First-principles data

hydroxylated monoclinic ZrO2(-111), with 4.5 bridging OH per nm², MoOF4 adsorbed, 1.33 nm² cell
functional: r2SCAN+rVV10
remark: includes a rearrangement of the surface
shortest distance from the molecule's F to the surface's Zr: 2.07 Å
shortest distance from the molecule's Mo to the surface's O: 1.96 Å
shortest distance from the molecule's F to the surface's H: 2.15 Å
elongation of the molecule's most stretched Mo-F bond on adsorption: 20 %
net Bader charge of the adsorbed molecule: -0.48 e